DFT results

Q: What does HISS give for a substitutional Pd impurity at the Hf site in m-hafnia (μ_tot(q = -3) = 1 μB, μ_tot(q = -4) = 0 μB) (remark: it has rearranged away from the named sites; a lower electronic state was found; the host also self-traps holes; such values missed their lab check)?
A: The vertical emission energy for radiative hole capture at charge state -4 is 3.67 eV.

Q: What does DD-r2SCAN give for a substitutional As impurity at the N site in GaN (gallium nitride) (μ_tot(q = +1) = 1 μB, μ_tot(q = 0) = 0 μB) (remark: such values missed their lab check)?
A: The vertical optical emission energy, conduction band to defect, charge +1 before capture is 2.59 eV, the Franck-Condon photoionization energy for electron release from charge 0 is 3.49 eV, the vertical emission energy for radiative hole capture at charge state 0 is 0.20 eV and the E_abs for hole photoemission to the valence band from q = +1 (vertical) is 1.10 eV.

Task: estimate the HSE06 hybrid DFT result for substitutional Pd in Si (silicon) (μ_tot(q = +1) = 1 μB, μ_tot(q = 0) = 0 μB) (remark: the spin is unsure; such energies were too low in their lab check).
Answer: vertical optical emission energy, conduction band to defect, charge +1 before capture 0.62 eV, Franck-Condon photoionization energy for electron release from charge 0 0.98 eV, vertical emission energy for radiative hole capture at charge state 0 0.16 eV and E_abs for hole photoemission to the valence band from q = +1 (vertical) 0.52 eV

Task: estimate the HISS result for a substitutional C impurity at the O site in alpha-quartz silica (μ_tot(q = 0) = 2 μB, μ_tot(q = -1) = 1 μB) (remark: such values missed their lab check).
Answer: vertical optical emission energy, conduction band to defect, charge 0 before capture 1.67 eV, Franck-Condon photoionization energy for electron release from charge -1 4.35 eV, vertical emission energy for radiative hole capture at charge state -1 4.63 eV and E_abs for hole photoemission to the valence band from q = 0 (vertical) 7.31 eV

Task: estimate the HSE06 hybrid DFT result for a substitutional Rh impurity at the Si site in beta-silicon nitride (μ_tot(q = -1) = 2 μB, μ_tot(q = -2) = 3 μB) (remark: such energies were too low in their lab check).
Answer: vertical optical emission energy, conduction band to defect, charge -1 before capture 1.58 eV, Franck-Condon photoionization energy for electron release from charge -2 3.24 eV, vertical emission energy for radiative hole capture at charge state -2 2.53 eV and E_abs for hole photoemission to the valence band from q = -1 (vertical) 4.19 eV

Task: estimate the HSE06 hybrid DFT result for Si on Zr's site in monoclinic ZrO2 in P21/c (net spin 1 μB at charge +1 and 0 μB at charge 0, in a metastable form at charge 0) (remark: it has rearranged away from the named sites; such energies were too low in their lab check).
Answer: vertical optical emission energy, conduction band to defect, charge +1 before capture 2.71 eV

Task: estimate the r2SCAN meta-GGA result for a vacancy of O next to a vacancy of O in β-Ga2O3 in C2/m (on the O site with 3 Ga neighbours at a mean 1.91 Å and the O site with 3 Ga neighbours at a mean 1.87 Å, net spin 1 μB at charge +1 and 0 μB at charge 0, in a metastable form at charge 0) (remark: one charge is never the lowest (negative U); the host also self-traps holes; such energies were too low in their lab check).
Answer: vertical emission energy for radiative hole capture at charge state 0 1.29 eV

Task: estimate the HSE06 hybrid DFT result for Au at an interstitial site in 4H-silicon carbide (overall spin moment 1 μB when the defect charge is 0, 0 μB when it is -1, metastable arrangement when it is 0) (remark: one charge is never the lowest (negative U); such energies were too low in their lab check).
Answer: vertical optical emission energy, conduction band to defect, charge 0 before capture 0.55 eV, Franck-Condon photoionization energy for electron release from charge -1 1.44 eV, vertical emission energy for radiative hole capture at charge state -1 1.71 eV and E_abs for hole photoemission to the valence band from q = 0 (vertical) 2.59 eV